DFT results

Formula  Symmetry  Method  Result
Ga4P3Sb  Amm2, #38  DFT-PBEsol  mean atomic volume 22.1 Å3/atom
InCuP2O6  C2, #5  PBE+D3(BJ)  ΔH_f -1.50 eV atom⁻¹
Mn2Fe3Co7  Fmmm, #69  PET-OMat-S (machine-learned potential)  G_H 111.7 GPa; VRH Young's modulus 212.6 GPa; ν_H -0.048; speed of sound (longitudinal, polycrystalline) 4.848 km/s; transverse sound velocity v_t of the polycrystalline aggregate 3.506 km/s; θ_D from elastic constants 514.9 K
La4O3Te3  P2/m, #10  DFT-PBEsol  density of states within about 0.2 eV of the Fermi energy 0.220 states/eV per atom